Simulation summary

cubic ZnBa (Pm-3m)
functional: r2SCAN+SOC
density of states within about 0.2 eV of the Fermi level: 0.757 states/eV per atom
mean Fermi velocity: 6.225 10⁵ m/s

GaAl3As2BiSb (Cm)
functional: WC
volume: 27.0 Å³/atom

monoclinic InTlNa2Br4 (P2/m), +3% axial strain in the [100] direction
functional: HSE06+BSE
refractive index at 589 nm with excitons: 2.300

orthorhombic GeSiC (Imm2), -3% axial strain in the [100] direction
functional: r2SCAN+rVV10
volume: 13.9 Å³/atom

rhombohedral AlGa4As3Sb2 (R3m), biaxially strained by -1.2% in the (10-10) plane
functional: DFT (r2SCAN)
lattice constant c: 50.09 Å
density: 5.196 g/cm³
mean distance to the nearest neighbour: 2.485 Å
shortest distance from Sb to its first shell of neighbours: 2.569 Å
longest distance from Sb to its first shell of neighbours: 2.627 Å
strain normal to the (10-10) plane: 0.711 %

orthorhombic Al2InNP2 (Imm2), biaxially strained by -1.5% in the (001) plane
functional: PBE0-1/3
theoretical smallest direct gap: 2.975 eV

rhombohedral Al3InP2As2 (R3m), P = 2 GPa
functional: DFT (LDA)
volume: 21.8 Å³/atom

PtCu3 (Pm-3m), +3% uniaxial strain along [110], other dimensions held
functional: DFT-PBEsol
density of states within about 0.2 eV of the Fermi level: 0.486 states/eV per atom
mean Fermi velocity: 5.511 10⁵ m/s
energy relative to the unstrained cell: 9.640 meV/atom
uniaxial stress, positive in tension: 7.985 GPa

BaIrGe (P4/nmm), -1.5% biaxial strain in the (001) plane
functional: SevenNet-0 (machine-learned potential)
volume: 28.9 Å³/atom

monoclinic SrSbAs2 (C2/m)
functional: HISS
theoretical band gap: 0.83 eV

hexagonal RhZr3Si3Ge2 (P-62m)
functional: DFT-PBEsol
volume: 16.3 Å³/atom

L12 Mn3Ge, biaxially strained by -2% in the (001) plane
functional: hybrid DFT (HSE06)
remark: doubtful
energy relative to the unstrained cell: 5.233 meV/atom
mean in-plane stress, positive in tension: -2.421 GPa